DFT results

rev-vdW-DF2 run on surface reaction BH3(ads) + I(ads) → BH2(ads) + HI(ads) on Mo(110) bearing 6.2 preadsorbed I per nm², cell cross-section 1.12 nm^2 (remark: the barrier may be too high, as the path starts above the reactants' lowest state) finished: length of the breaking B-H bond in the transition state = 1.62 Å, d(H–I) at the transition state for the incipient bond = 1.91 Å, imaginary frequency of the transition state (magnitude, rigid slab) = 681 cm^-1, Bader charge on the adsorbate in the transition state (net) = -0.94 e, zero-point vibrational energy correction to the forward reaction barrier = -0.18 eV